DFT results

crystal  symmetry  method  formation energy [eV per atom]
Gd2NiCoO6  R-3  r2SCAN+U  -2.5